Simulation summary

Crystal, Space group, System, Functional, Result
WO3, Pm-3m, on the lattice of ReO3, r2SCAN+SOC, Voigt–Reuss–Hill shear modulus 144.7 GPa; polycrystalline Young's modulus (Hill) 374.5 GPa; elastic stiffness coefficient c11 774.9 GPa; elastic stiffness coefficient c12 67.24 GPa; elastic stiffness coefficient c44 71.48 GPa
TlGaSeTe, P4_2/mcm, -, MACE-MPA-0 (machine-learned potential), average volume per atom 31 Å³/atom
Ga3AlB2N6, Cm, -, GGA-PBEsol, a-axis length 11.08 angstrom; unit-cell parameter b 2.980 angstrom; lattice parameter c 7.015 angstrom; mass density 5.080 g cm⁻³; mean nearest-neighbour (NN) spacing 1.703 angstrom; lattice angle β of the conventional cell 105.2 degrees
ordered InSb0.4As0.6, C2, -, PET-OMat-S+D3(BJ) (machine-learned potential), average volume per atom 31 Å³/atom